Calculations on the aluminum–vacancy complex ($\mathrm{Al_{Zn}}$–$\mathrm{V_{Zn}}$) in monoclinic IGZO [P2/m, no. 10] (Ga and Zn ordered in rows, charge 0, spin 1/2, about C1 symmetry, nucleus: O with 3 In at 2.10 Å, 3.1 Å from the atom with the most spin) with HSE06 (remark: this charge is never the stable one) yield an oxygen-17 hyperfine interaction tensor eigenvalue closest to zero of -2.24 MHz, a principal component of A(¹⁷O) with the second-largest magnitude of -2.44 MHz, a ¹⁷O principal hyperfine coupling constant (largest in magnitude) of -18.8 MHz and a core spin-polarisation contribution to A$_{iso}$(¹⁷O) of 4.50 MHz.
Calculations on the gas-phase dissociative ionization e⁻ + TeH(OMe) → TeH + OCH3⁺ (rearranged) + 2 e⁻ with ωB97M-V//ωB97X-D3(BJ) (remark: not checked against measurements) yield a thermochemical threshold E$_{th}$(0 K) of 9.10 eV.
Calculations on ruthenium at an interstitial site in 4H-silicon carbide (in the most stable geometry along its diffusion pathway) with PBEsol (remark: a rival form or path lies close; not checked against measurements) yield a defect relaxation volume for q = 0 of 18.4 Å³.
Calculations on gaseous TiCl4(PMe3) (name: tetrachloro(trimethylphosphine)titanium) with ωB97M-V//ωB97X-D3(BJ) (remark: not checked against measurements; far from the other functionals) yield an adiabatic EA of 2.81 eV and an E(neutral) − E(anion) at the anion's equilibrium geometry of 3.16 eV.
With r2SCAN-D4//ωB97X-D3(BJ), we obtain for gaseous Ta(NEt2)3 (name: tris(diethylamido)tantalum) (remark: not checked against measurements; more diffuse functions might bind the anion more; the ion is at best metastable) an adiabatic EA of 0.03 eV and an E(neutral) − E(anion) at the anion's equilibrium geometry of 0.09 eV.
With PBE0-D3(BJ)//ωB97X-D3(BJ), we obtain for the gas-phase DEA pathway of Zr(NH$_2$)$_3$ with Zr(NH$_2$)$_2$⁻ as the ionic fragment and NH$_2$ as the neutral fragment (remark: not checked against measurements) a thermochemical threshold E$_{th}$(0 K) of 3.99 eV.
Calculations on the recoil ejection of Si from the surface of bare (100) face of Si$_{0.5}$Ge$_{0.5}$ reconstructed into a p(2×2) pattern of tilted dimers (kick 50° from the outward normal at a random open azimuth to the Si atom, which has 3 Si-Ge bonds to the surface and lies 0.88 Å below the highest atom, 1.22 nm² cell at 0 K) with r²SCAN yield a mean length of its Si-Ge bonds to the surface (before the kick) of 2.39 Å.
Calculations on the product complex of the gas-phase silylation Ti(N(CH3)2)2Cl2 + SiH4 → Ti(N(CH3)2)(SiH3)Cl2 + HN(CH3)2 (2S+1 = 1) with PBE0-D3(BJ)//ωB97X-D3(BJ) (remark: not checked against measurements) yield an enthalpy change from the free reactants at 298 K of 29.4 kJ/mol.
Calculations on Co adatom on a freestanding 2H-WS$_2$ monolayer with rev-vdW-DF2 (remark: not checked against measurements) yield a binding energy of the free neutral atom to the sheet (positive if bound) of 2.51 eV.
Calculations on polar orthorhombic (Pca21) Hf0.5Zr0.5O2 with Fe on 12.5% of the cation sites and compensating vacancies on 3.12% of the O sites (stress-free, one quasi-random Hf14Zr14Fe4O62 cell) with LDA (remark: not checked against measurements) yield a calculated bandgap (counting any defect levels) of 0.29 eV.
With LDA on r2SCAN+rVV10 geometries, we obtain for Si(Hf) substitutional point defect at the 180° domain wall with (010) wall plane in FE orthorhombic Pca2_1 HfO$_2$ (defect of charge 0 at (0, 0, 0) in paraelectric parent coordinates, one per 53 Å² of wall, tetragonal pattern unreversed, polar layers unshifted, oxygen staying within its cation tetrahedron as the wall advances) (remark: not checked against measurements; the wall slides freely from some places) an overall migration barrier of the domain wall past the defect in the easier direction of 1.048 eV and an overall migration barrier of the domain wall past the defect in the harder direction of 1.050 eV.
With r2SCAN+rVV10, we obtain for the 3-cation-layer free-standing (110) slab of NaCl-type ZnO (Fm-3m) (pristine surface) (remark: not checked against measurements; it may have no barrier to the lower form; only metastable) an average cation Bader charge in cation layer 1 from the surface (averaged over both surfaces) of 1.22 e and an average cation Bader charge in cation layer 2 from the surface (averaged over both surfaces) of 1.30 e.